Compound & Space group & Theory & net spin moment [μB/atom] \\
\hline
Ir$_2$AsO$_5$ & #62 & r2SCAN & 0.00 \\